Crystal	Symmetry	Theory	Result
Co3B	Pnma	r2SCAN meta-GGA	formation energy from the elements -0.11 eV atom⁻¹
Ba3(AsO4)2	R-3m	r²SCAN's harmonic phonons, and in part a learned potential's expansion of a structure that it relaxed and DFT didn't	zero-point renormalisation (ZPR) of the bandgap using r2SCAN phonons -666 meV; vibrational correction to the static bandgap at 300 K from r2SCAN lattice dynamics -1073 meV; band gap temperature coefficient near 300 K (r2SCAN phonons) -2.043 meV/K
LaPt2B2C	I4/mmm	r2SCAN meta-GGA	formation energy from the elements -0.72 eV atom⁻¹
Cu3ZnGa2Si5AsP12	P1	DD-r²SCANH with spin-orbit coupling	bandgap difference (lowest direct − fundamental, DD-r2SCANH) 0.04 eV